DFT results

SrCaO4 (C2/m) / HSE06 / a-axis lattice constant: 5.977 Å / lattice parameter b: 4.771 Å / unit-cell edge length c: 5.871 Å / density: 3.808 g/cc / average nearest-neighbor distance ⟨dNN⟩: 1.795 Å / angle β between the conventional lattice vectors a and c: 93.01 °
Mo₃SnS₆Se₂ (P3m1), As at the S position (AsS) (site 2 of 6), 1 in 18 / r²SCAN+rVV10 / a-axis lattice constant: 3.325 Å / unit-cell edge length c: 24.63 Å / avg. dopant–NN distance (3 neighbors): 2.551 Å / relative variation of the volume per atom: -0.527 %